Task: estimate the rVV10 result for a neutral Se vacancy (site 2 of 7) in W3MoSSe7 in Pm (24-atom cell, from the pure elements).
Answer: energy of formation 2.94 eV

Q: What does DFT-HSE06 give for body-centered cubic Nb?
A: The density of electronic states g(E) within roughly 0.4 eV on either side of the Fermi level is 1.206 states/eV per atom.

Task: estimate the rVV10 result for a nanosheet of monoclinic InSbSe in Pm, no. 6 (1-layer slab).
Answer: cleavage energy 0.34 J/m^2

Task: estimate the DFT (LDA) result for monoclinic Hg8Se3STe4 in C2, no. 5.
Answer: atomic volume 30.4 Å3/atom

Task: estimate the r2SCAN+rVV10 result for Li2TlICl2 in I-42m.
Answer: formation energy per atom -1.64 eV per atom

Q: What does DFT-r2SCAN give for BaSr3Au6 in Amm2?
A: The atomic volume is 28.3 Å3/atom.

Task: estimate the HSEsol result for orthorhombic ordered Ta1.5Nb2.5N3 in Amm2, no. 38.
Answer: atomic volume 11.5 Å3/atom

Task: estimate the r2SCAN+rVV10 result for a neutral Kr interstitial in CsCdTlCl6 in P312 (27-atom cell, from the pure elements).
Answer: energy of formation 0.28 eV

Task: estimate the DFT-HSE06 result for the point defect Si_Ru in tetragonal SrRuO3 in I4/mcm, no. 140 (1 out of 8).
Answer: total spin moment ms of the cell 14 μB and maximum local spin moment 1.693 μB

Q: What does WC give for MgLa2Zn3Al4 in C222?
A: The density of electronic states g(E) within roughly 0.4 eV on either side of the Fermi level is 0.341 states/eV per atom.

Task: estimate the DFT-HSE06 result for tetragonal TiNb3 in P4/mmm, no. 123.
Answer: density of electronic states g(E) within roughly 0.4 eV on either side of the Fermi level 1.254 states/eV per atom

Task: estimate the DFT-PBEsol result for VNiSi in Pnma.
Answer: atomic volume 11.9 Å3/atom

Task: estimate the MACE-MPA-0 (machine-learned potential) result for the (11-20) face of hexagonal KScO2 in P63/mmc, no. 194 (4.8 Å thick film).
Answer: specific surface energy 0.99 J/m^2

Q: What does DFT-r2SCAN give for the point defect In_Zr in orthorhombic ZrO2 in Pca21, no. 29 (1 out of 8) (remark: doubtful: the cell may not be fully relaxed)?
A: The maximum local spin moment is 0.189 μB.

Q: What does DFT-r2SCAN give for Nb4CoIr3Pb4 in P-43m?
A: The G_Hill is 60.07 GPa, the E_Hill is 160.8 GPa, the mixing energy relative to NbIrPb and NbCoPb in the F-43m structure is 7.937 meV per atom, the Hill-averaged Poisson ratio is 0.338, the polycrystalline longitudinal sound velocity is 4.416 km s⁻¹ and the S-wave velocity of the polycrystalline material is 2.182 km s⁻¹.

Task: estimate the TASK result for monoclinic SrLu2F8 in C2/m, no. 12.
Answer: mh* (harmonic average over directions) 4.059 m0